DFT results

The (11-20) surface of Sc4PtAu2Zn [R-3m] (11.7 Å film) was studied in r²SCAN+SOC, where its density of states within about 0.2 eV of the Fermi energy equals 0.683 states/eV per atom. The (11-20) facet of CaAu2Al [R-3m, No. 166] (8.9-Å-thick slab) was studied in PBEsol (remark: doubtful), where its density of states within about 0.2 eV of the Fermi energy equals 0.605 states/eV per atom. Within PBEsol, SrMgZn [P-6m2, No. 187] is found to have a density of states within about 0.2 eV of the Fermi energy of 0.874 states/eV per atom, a Fermi-surface average of v_F of 5.156 10⁵ m/s, a Hill shear modulus of 12.60 GPa, a VRH Young's modulus of 32.95 GPa, a c11 of 51.66 GPa and a c12 of 28.28 GPa. The (001) facet of Ti6CO2 [Pnnm, No. 58] (17.8-Å-thick slab) was studied in HSE06, where its density of states within about 0.2 eV of the Fermi energy equals 0.421 states/eV per atom. The (100) facet of Nb2CuSi2 [Immm, No. 71] (12.8-Å-thick slab) was studied in BEEF-vdW, where its density of states within about 0.2 eV of the Fermi energy equals 0.504 states/eV per atom. The (100) facet of Ru2Ni3Al5 [Cmmm, No. 65] (4.1-Å-thick slab) was studied in HISS, where its density of states within about 0.2 eV of the Fermi energy equals 0.466 states/eV per atom. Within BEEF-vdW, Ti5C4O [Immm, No. 71] is found to have a density of states within about 0.2 eV of the Fermi energy of 0.275 states/eV per atom. Within SG4, the (100) facet of Hf2CoSn [P2_1/m, No. 11] (16.3-Å-thick slab) is found to have a density of states within about 0.2 eV of the Fermi energy of 0.807 states/eV per atom.